LAK on r2SCAN geometries run on R3m InGaZnO4 with W substituted for 4% of the Zn atoms (4.9×10²⁰ cm⁻³), Ga and Zn each in their own layers, supercell of neutral dopants, lattice constants from undoped r2SCAN, 3m dopant site, SOC not included (remark: not checked against measurements) finished: average position of the lowest majority-spin W d state in the conduction band above E_VBM = 1.99 eV, bottom edge of the lowest W d level (majority spin) in the CB relative to the VBM = 1.99 eV, upper band edge of the lowest majority-channel W d state in the conduction band relative to the VBM = 1.99 eV, occupancy f of the lowest W-d level in the CB (majority spin) = 100 %, localisation on the W atom of the lowest majority-spin W d band in the conduction band = 71 %
r²SCAN run on MgZnO2(Pmc21):W_Zn 6.25%, 1.3×10²¹ cm⁻³, ordered alloy, periodic array of neutral dopants, at the undoped r2SCAN lattice, site symmetry 1, no spin-orbit coupling (remark: not checked against measurements; another form is close in energy, and other methods may prefer it) finished: average position of the lowest majority-spin W d state in the conduction band above E_VBM = 3.61 eV, bottom edge of the lowest W d level (majority spin) in the CB relative to the VBM = 3.54 eV, upper band edge of the lowest majority-channel W d state in the conduction band relative to the VBM = 3.75 eV, occupancy f of the lowest W-d level in the CB (majority spin) = 0.0 %, localisation on the W atom of the lowest majority-spin W d band in the conduction band = 65 %